DFT results

Task: estimate the HSE06 on r²SCAN geometries result for Sc on Si's site at the C core of the 90° Shockley partial in cubic SiC in F-43m (Burgers vector 1/6⟨112⟩, line along ⟨110⟩, glide plane (111), core structure: glide set, with the double-period reconstruction, one defect per 12.3 Å of line) (remark: not checked against measurements).
Answer: lowest-formation-energy charge state in the dislocation core, EF at midgap 0.00 e, equilibrium charge state q in the bulk for EF = E_VBM + Eg/2 -1 e, 0/-1 charge-state transition energy at the dislocation core, referenced to the bulk valence band edge 1.22 eV and (0/-1) transition level above the bulk valence band maximum for the defect in bulk material 0.57 eV